DFT results

HSE06 on r²SCAN geometries gives a Zn atom (bonded to 4 O; 3.71 Å from the defect) at an O vacancy (charge 0; the missing O was bonded to 1 In and 3 Zn; nearest metals Zn at 1.6 Å, Zn at 1.8 Å, In at 1.9 Å, Zn at 2.5 Å and Ga at 3.3 Å) in amorphous InGaZnO4 (remark: such values missed their lab check; a learned potential made the glass) a ⁶⁷Zn quadrupole coupling C_Q (eQV_zz/h) of 22.6 MHz.
r²SCAN ΔSCF on r²SCAN+rVV10 geometries gives a surface O atom (bonded to Al, and to Ti of the adsorbate; 0.4 Å above the adsorbate-free surface's top heavy atom) beside intact adsorbed TiCl4 on amorphous Al2O3 bearing 7.2 fluorine atoms per square nanometer (adsorbed at a surface density of 0.90 × 10¹⁴ per cm²) (remark: its lab check passed, but had no case like this; one small patch, and a learned potential made the glass; the surface is metastable, as it has a lower form; partly dissociated, with a bond stretched by over 18%; a bond of the surface opens) an EB(O 1s) (adsorbate-free surface E_vac = 0, calibrated to one experimental line) of 537.27 eV, an EB(O 1s) − EB(substrate O 1s) of -0.45 eV, an O 1s BE shift from the substrate line (initial-state part only) of 0.11 eV and a core-hole screening contribution to the O 1s BE shift relative to the substrate signal of -0.56 eV.